Formula, Case, Functional, Remark, ε(+1/-1) − E_VBM(β-Ga₂O₃) [eV]
interstitial H near the interface of amorphous Al2O3 on β-Ga2O3(-201), "1.2 Å into the amorphous Al2O3 from interface 2, bonded to 1 O at charge +1, bonded to 1 Ga at charge -1", TASK, one site in one model; the same calculation in HSE06 missed its lab check, 3.33